Calculated properties

At the r2SCAN+rVV10 level, a free-standing (011) film of 8 cation layers cut from monoclinic (P21/c) HfO2 (with 3 NH3 taken up on each face per 37 Å² cell) (remark: the same calculation in HSE06 missed its lab check; sensitive to the arrangement of H; the k-mesh can miss a band edge) shows an ionization energy from the bulk VBM at the surface with the higher vacuum level of 4.43 eV and a bulk-referenced IP of the surface with the lower vacuum energy of 4.31 eV. According to r2SCAN+rVV10, a vacuum-separated ZrO2 (100) slab containing 2 cation planes and constructed from the non-centrosymmetric orthorhombic structure (space group Pca2_1) (polar c axis, coverage of 2 H2O per 26 Å² on each face) (remark: not checked against measurements; sensitive to the arrangement of H; the k-mesh can miss a band edge) has an E_vac − E_VBM averaged over both surfaces of 6.44 eV, an electron affinity averaged over both surfaces of 1.66 eV and a computed bandgap (counting any surface states) of 4.77 eV.